Calculated properties

Formula; Symmetry; System; Functional; Remark; Result; measured
Bi3 Pt2 Sb1; P21; (20-1) surface plane; r²SCAN+rVV10; -; WF 4.57 eV; -
Nb5 W4; I4/mmm; (301) surface plane; r2SCAN; -; WF 4.61 eV; -
Ba1 Cu1 N1; C2/c; -; r2SCAN; -; ΔE_f -0.49 eV/atom; -
Au1 Ba2 In1 O4; P4/mmm; -; r²SCAN+rVV10; -; "shear modulus 21 GPa; E 58 GPa"; -
O12 Pb4 Ti1 Zr3; Pm; neutral Ti vacancy, Ti-rich; r2SCAN; -; energy of formation 12.94 eV; -
Mg2Cd3Se5; Cmc21; (100) surface; r2SCAN; -; ionization energy 6.37 eV; -
HfTiN; P3m1; (01-11) surface, slab: large; r2SCAN; -; F adsorption energy (r2SCAN) -3.185 eV; -
DyInO3; P63cm; -; r2SCAN; 4f moments left out; magnetic moment per atom 0.00 Bohr magnetons per atom; -
Ge1 S4 Si1; P21/c; -; r²SCAN+rVV10; -; average volume per atom 24.2 A^3/atom; -
Ba1 Bi2 Hg3; P6/mmm; -; r²SCAN+rVV10; -; magnetic moment per atom 0.00 Bohr magnetons per atom; -
wurtzite AlAs; P63mc; (10-10) surface; r²SCAN+rVV10; -; ionization energy 5.60 eV; AlAs (F-43m): ionisation energy = 6 eV
HfZr4N; P63/mmc; (10-10) surface; r2SCAN; -; WF 3.71 eV; -